Computed values

oxygen interstitial in melt-quenched amorphous InGaZnO4 (270 K/ps), at a site where it rests at charge 0 as a peroxide ion, with O bonded to Zn at 2.00 Å, In at 2.09 Å, and O bonded to In at 2.12 Å, Zn at 2.27 Å, Zn at 2.32 Å; HSE06 hybrid DFT (remark: a learned potential made the glass; not checked against measurements, and a related check on crystals missed; the RPA puts such levels lower in energy; one site in one model; includes a lasting rearrangement of the glass); (2-/0) defect level below the bottom of the conduction band 1.29 eV